Computed values

| formula | case | functional | remark | log₁₀ of the reaction probability per gas-surface collision at 300 °C, without blocking by the layer |
|---|---|---|---|---|
| MoO₂Br₂(ads) → MoO₂Br(ads) + Br(ads) on Mo(110) at a NH precoverage of 10.7 nm⁻² | A = 1.12 nm² | harmonic transition-state theory on rev-vdW-DF2 | this method missed its lab check on clean surfaces' barriers; the barrier may be far too high, as the path may not begin at the reactant's lowest pose; the saddle has no imaginary mode on a rigid slab; the layer rearranges into a higher form than its reference, and a lower one may exist; may be too fast, as any rise to the separated fragments isn't counted | 0.0 |
| the reaction H2O* → OH* + H* on Ru(0001) precovered with 1.9 (EtCp) per nm² | 1.59 nm² cell | harmonic transition-state theory on r²SCAN+rVV10//rev-vdW-DF2 | the same calculation in rev-vdW-DF2 missed its lab check on clean surfaces' barriers; any barrier to entering the layer is left out | -1.9 |